DFT results

C on O's site near the interface of amorphous SiO2 on β-Ga2O3(-201), 3.2 Å into the β-Ga2O3 from interface 1 by r2SCAN meta-GGA (remark: one site in one model; includes a wider rearrangement of the stack; an unsure charge correction; its depth differs with its charge; the same calculation in HSE06 missed its lab check) → ε(+6/+4) − E_VBM(β-Ga2O3) 1.19 eV
O vacancy with 2 N in place of 2 O beside it near the interface of amorphous Al2O3 on β-Ga2O3(-201), distance into β-Ga2O3 from interface 1: 1.1 Å by HSE06 hybrid DFT (remark: one site in one model; the defect moves or rebonds away from this site; includes a wider rearrangement of the stack; a broken-symmetry spin state; this method missed its lab check) → ε(+2/+1) − E_VBM(β-Ga2O3) 1.96 eV